Crystal  Space group  Case  Functional  Calculated bandgap energy [eV]
TaTiW (11-20) surface  P3m1, no. 156  9.0 Å film  HSE12s  0.00
AlGaP2S6Se2  P1, no. 1  -  WC  1.98
Pb3Se4Sn (110) surface  P4/mmm, no. 123  15.1 Å film  HISS  0.83
Ge2NiPd2V  P-4m2, no. 115  -  PBEsol+DMFT  0.00